Calculated properties

crystal & symmetry & theory & bulk resistivity at room temperature [μΩ cm] \\
\hline
YTa$_{2}$Ga$_{4}$ & I4/mmm & DFT-r2SCAN & 31.0 \\